Calculated properties

the reaction SiHI3* → SiHI2* + I* on Si-terminated HfSi(210) (axes b < c < a)
functional: rev-vdW-DF2
remark: it probably has a faster way to split; further bonds break past the saddle
Si-I bond length in the transition state (breaking bond): 3.42 Å
magnitude of the TS imaginary frequency with the slab atoms held fixed: 24 cm^-1
net charge on the adsorbate at the saddle point (Bader partitioning): -0.95 e
change in forward activation energy on including zero-point energy: -0.01 eV

SiClI* → SiCl* + I* on the Si-terminated Mo5Si3(110) surface
functional: rev-vdW-DF2
Si-I bond length in the transition state (breaking bond): 2.76 Å
magnitude of the TS imaginary frequency with the slab atoms held fixed: 44 cm^-1
net charge on the adsorbate at the saddle point (Bader partitioning): -0.31 e
change in forward activation energy on including zero-point energy: -0.01 eV

SiH2I2* → SiH2I* + I* on Si-terminated PtSi(011) (b < a < c) with 5.1 F nm⁻² preadsorbed, 1.58 nm² cell
functional: rev-vdW-DF2
remark: the barrier may be too high, as the path starts above the reactants' lowest state; the surface itself rearranges; the layer rearranges into a higher form than its reference, and a lower one may exist
Si-I bond length in the transition state (breaking bond): 2.91 Å
magnitude of the TS imaginary frequency with the slab atoms held fixed: 256 cm^-1
net charge on the adsorbate at the saddle point (Bader partitioning): 0.17 e
change in forward activation energy on including zero-point energy: -0.04 eV